DFT results

gaseous WCl4(OiPr)2, name: tetrachlorodiisopropoxotungsten by ωB97M-V//ωB97X-D3(BJ) => Cl 3p contribution to the orbital from which the electron is removed in vertical ionisation 100 %, root-mean-square orbital radius r_rms of the electron removed by vertical ionization 2.2 angstrom